Q: What does RPBE//rev-vdW-DF2 give for adsorbed AlF on the (0001) surface of ruthenium (surface cell area 1.02 nm²) (remark: not checked against measurements; at best metastable in rev-vdW-DF2; lies above a mixture of thinner and denser layers in rev-vdW-DF2)?
A: The adsorption energy per adsorbate averaged over the adlayer, 12.8 per square nanometre, negative if bound is -2.51 eV.